First-principles data

When Al8CoPtNi2 (space group No. 12) is calculated with WC (remark: doubtful: it includes the strain energy of another functional's geometry), the ΔE_mix vs. Cmmm Al4PtNi and Cmmm Al4CoNi is 24.06 meV/atom.